Calculated properties

According to DFT-PBEsol, an ultrathin sheet of BiSb3Te6 has an a-axis length of 4.260 Å, a unit cell dimension b of 7.385 Å and a separation of the outermost nuclei along the surface normal of 7.414 Å.
According to DFT-r2SCAN, La at the Th position (La_{Th}) in thorium tungsten boride ThWB4 (Cmmm) (1 in 4) has an a-axis length of 7.531 Å, a unit cell dimension b of 9.682 Å, a unit cell dimension c of 3.757 Å, an average distance from the impurity site to the 18 nearest atoms of 2.927 Å and a change in cell volume per atom of 0.404 %.
At the DFT-PBE level, Ca3TiCBi2 (P-6m2) shows an a-axis length of 3.718 Å and a unit cell dimension c of 15.34 Å.
According to DFT-r2SCAN, Nb at the W position (Nb_{W}) (6-fold site) in W2Ti2C3Si (P-3m1) (25% Nb) has an a-axis length of 3.084 Å, a unit cell dimension c of 22.55 Å, an average distance from the impurity site to the 6 nearest atoms of 2.230 Å and a change in cell volume per atom of 0.908 %.
According to DFT-PBE, the Ti-Mo compound TiMo2 (Fmmm) has an a-axis length of 3.150 Å, a unit cell dimension b of 4.569 Å, a unit cell dimension c of 13.26 Å, a density ρ of 8.346 g/cm3, a mean distance to the closest neighbouring atom of 2.694 Å and a minimum atomic pair distance r_min of 2.675 Å.
According to DFT-PBE, a thin film exposing the (111) face of Ta (tantalum) (about 10 Å thick) has an a-axis length of 4.694 Å, a mean distance to the closest neighbouring atom of 2.748 Å and a separation of the outermost nuclei along the surface normal of 8.969 Å.
According to PBE+D3(BJ), ordered PtS0.5TeSe0.5 (P3m1) has an a-axis length of 3.880 Å and a unit cell dimension c of 9.588 Å.
According to rev-vdW-DF2, the cadmium tin chloride CdSnCl4 (C2/m) has an a-axis length of 11.65 Å, a unit cell dimension b of 4.007 Å, a unit cell dimension c of 7.135 Å, a density ρ of 3.804 g/cm3, a mean distance to the closest neighbouring atom of 2.699 Å and an angle between the a and c axes of the conventional cell of 102.3 degrees.